DFT results

When Mg2Pd4SnBi [#166] is calculated with r2SCAN, the permittivity at 633 nm (ε1) is -0.64 and the permittivity at 633 nm (ε2) is 11.